Calculated properties

RhSn8Ge15O48 (space group P1, triclinic) | r2SCAN | D_calc 5.09 g/cm3 | formation energy with respect to competing phases 118 meV per atom | E_coh 4.82 eV per atom
Cd2P3Cl (space group C2/c, monoclinic) | r2SCAN+rVV10 | ΔEf -0.50 eV per atom
2H-tungsten disulfide | r2SCAN | net spin moment 0.00 Bohr magnetons per atom
La2NHCl2 (space group Ibam, orthorhombic), H_{Cl} center | r2SCAN, against HSE06's band edges | donor CTL below the CB minimum 2.14 eV | deepest defect level measured from the nearest band edge 1.88 eV